First-principles data

r2SCAN + Boltzmann transport gives hcp Ru(0001) roughened by 0.5 monolayer of its own atoms on random lattice sites and then under a thin melt-quenched RuO2 layer (layer loading 41 atoms per square nanometre, mean of 2 model structures, 101 Å² cell in plane) (remark: this method missed its lab check; a learned potential made the layer) a surface diffuseness 1 − p (0 = fully specular) of 0.791 and a resistivity increase due to surface scattering times film thickness, per surface, for thick films of 5.66 μΩ cm nm.
PBEsol + SOC + Boltzmann transport predicts that fcc Ir(100) substrate with a thin melt-and-quench SiC coating (layer loading 44 atoms per square nanometre, mean of 2 model structures, 118 Å² cell in plane) (remark: the same calculation in r2SCAN missed its lab check; a learned potential made the layer) has a surface diffuseness 1 − p (0 = fully specular) of 0.730 and a resistivity increase due to surface scattering times film thickness, per surface, for thick films of 5.61 μΩ cm nm.
PBEsol + Boltzmann transport gives an L1_2-type Al3Lu(111) slab with one N atom adsorbed in each surface supercell (simulation cell covering 120 Å² of surface) (remark: the same calculation in r2SCAN missed its lab check on pure metals) a surface diffuseness 1 − p (0 = fully specular) of 0.684, a resistivity increase due to surface scattering times film thickness, per surface, for thick films of 14.51 μΩ cm nm, a σd (diffuse scattering, per defect) of 7.4 Å² and a Δ(ρt)/nd with nd in nm⁻² (clean surface as reference) of 1.56 μΩ cm nm.
r2SCAN + Boltzmann transport predicts that atomically smooth, adsorbate-free NiAl(110) with the CsCl structure ((1×1) surface cell) (remark: this method missed its lab check on pure metals) has a surface diffuseness 1 − p (0 = fully specular) of 0.204, a thickness-normalized surface resistivity contribution, Δρ·t per surface, thick film, current-direction average of 2.82 μΩ cm nm, a (ρ − ρ_bulk)·d per surface of a thick film, current parallel to [001] of 2.53 μΩ cm nm, a (ρ − ρ_bulk)·d per surface of a thick film, current parallel to [1-10] of 3.10 μΩ cm nm, a fraction of drift momentum lost in electron scattering, 1 - p, before relaxation (0 if specular) of 0.175 and a resistivity size-effect coefficient per surface, Δρ × t, thick-film limit, diffuse limit (p = 0) of 13.84 μΩ cm nm.